r2SCAN ΔSCF on r2SCAN+rVV10 geometries predicts that a surface Hf atom (bonded to 6 O, and to C of the adsorbate; 0.8 Å below the adsorbate-free surface's top heavy atom) beside intact adsorbed AlEt3 on clean (-111) face of HfO2 in the monoclinic phase (coverage 0.76 per nm²) (remark: its lab check passed, but had no case like this; less sure for a transition metal in a compound) has an E_B(Hf 4f7/2) − E_B(substrate Hf 4f7/2) of 0.04 eV, an initial-state component of the Hf 4f7/2 binding energy shift with respect to the substrate line of 0.05 eV and a Hf 4f7/2 XPS shift due to final-state effects, measured from the substrate's own peak of -0.01 eV.